DFT results

With PBEsol, we obtain for ZnNi₃S₄ (No. 215) a formation energy from the elements of -0.29 eV/atom.
With PBEsol, we obtain for Sr₄GeSeCl₂ (No. 10) an arithmetic mean of the Voigt and Reuss shear moduli of 16.62 GPa, a Hill-averaged Young's modulus of 41.29 GPa, a ν_VRH of 0.242, an aggregate compressional wave velocity VP of 3.528 km s⁻¹, a transverse acoustic velocity vT in polycrystalline form of 2.058 km s⁻¹ and a θD from the mean sound velocity of 218.0 K.